With B2GP-PLYP-D3(BJ)//ωB97X-D3(BJ), we obtain for the gas-phase dissociative electron attachment e⁻ + MgPh2 → MgPh⁻ + Ph (remark: not checked against measurements) a thermodynamic energy threshold E_thr at 0 K of 2.03 eV. With CCSD(T)//ωB97X-D3(BJ), we obtain for the electron-impact fragmentation of ZrF₄(OH₂) gas into the cation ZrF₃(OH₂)⁺ and the atomic anion F⁻ (remark: not checked against measurements) a thermodynamic energy threshold E_thr at 0 K of 9.70 eV.